Calculations on In₇AlSb₈ (Amm2, orthorhombic) (-1% uniaxial strain parallel to [010]) with PBEsol yield an energy relative to the unstrained cell of 0.463 meV/atom and a uniaxial stress, positive in tension of -0.449 GPa. Calculations on Ac₂SeH₄ (R-3m, rhombohedral) with PBEsol yield a static dielectric constant of 13.1. Calculations on lithium rhenate(VII) (LiReO₄) (I4₁cd, tetragonal) with HSE06 yield an elastic constant C33 of 41.69 GPa, an elastic constant C44 of 16.07 GPa, a Poisson's ratio (Hill average) of 0.299, a longitudinal speed of sound in a polycrystal of 3.005 km/s, a transverse speed of sound in a polycrystal of 1.608 km/s and an elastic Debye temperature of 216.0 K. Calculations on HI3 (P21/m) with HSE06+D3 yield a volume of 42.5 Å³/atom.